Simulation summary

Task: estimate the GGA-PBEsol result for MgHfPtPd (F-43m).
Answer: volume 16.7 Å³/atom

Task: estimate the r²SCAN+D3(BJ) result for InAl5N6 (P31m).
Answer: volume 11.0 Å³/atom

Q: What does r²SCAN-L give for MoWC2 (P-1)?
A: The volume is 11.4 Å³/atom.

Q: What does HSE give for lithium hexafluorotantalate (Fm-3m)?
A: The volume is 15.3 Å³/atom.

Q: What does r²SCAN give for Zr2RuSi2 (Immm)?
A: The volume is 16.7 Å³/atom.

Q: What does PET-MAD-S 1.6 (machine-learned potential) give for MgZn3SeTe3 (R3m)?
A: The volume is 28.1 Å³/atom.

Q: What does GGA-PBEsol give for Ge3C (Imm2)?
A: The volume is 16.9 Å³/atom.

Task: estimate the rVV10 result for SrTiPd2Al (I-4m2).
Answer: volume 21.1 Å³/atom

Q: What does MS-B86bl give for La3C2 (P-3m1)?
A: The volume is 25.9 Å³/atom.

Task: estimate the LDA result for SnZnS2 (R3m).
Answer: volume 22.7 Å³/atom

Task: estimate the HSE result for Cd4HgSeTe4 (I-4).
Answer: volume 34.0 Å³/atom

Task: estimate the GGA-PBEsol result for RbRhSe2 (R3m).
Answer: volume 23.5 Å³/atom

Task: estimate the GGA-PBEsol result for Li2PdGa (F-43m).
Answer: volume 13.6 Å³/atom

Q: What does r²SCAN give for BaIr2BP (I4mm)?
A: The volume is 18.7 Å³/atom.

Task: estimate the GGA-PBEsol result for Au3Ag2 (C2/m) (at 2 GPa).
Answer: volume 16.6 Å³/atom

Q: What does GGA-PBEsol give for Mg2Zn2S3Te (P3m1)?
A: The volume is 23.0 Å³/atom.